First-principles data

Ba2AgIn2 in C2/m by HISS -> computed VBM–CBM gap 0.00 eV
NiPd₂(001) surface in Immm, No. 71, 12.2 Å thick by hybrid DFT (HSE06) -> computed VBM–CBM gap 0.00 eV
CaCu2Al in R3m, (11-20) surface, 10.4 Å film by DFT (r2SCAN) -> computed VBM–CBM gap 0.00 eV
Al₂Ru₃Ta(110) surface in P4/mmm, No. 123, 4.3 Å thick by HISS+SOC -> computed VBM–CBM gap 0.00 eV